crystal	system	functional	remark	s contribution to the local spin moment in the PAW sphere [electrons]	p-projected spin density integrated over the atomic PAW sphere [electrons]
amorphous-phase InGaZnO$_{4}$	O atom (neighbours Ga at 1.86 Å (which has 4 O), In at 2.22 Å (4 O), In at 2.25 Å (6 O); 2.78 Å from the defect) at an O vacancy (charge +1; the missing O was bonded to 2 In and 2 Zn; nearest metals In at 2.1 Å, Zn at 2.4 Å, In at 2.4 Å, Zn at 2.8 Å and Zn at 3.8 Å)	DFT-r2SCAN	a learned potential made the glass; it may ionize in a larger cell; this form is never the stable one in HSE06	0.013	0.038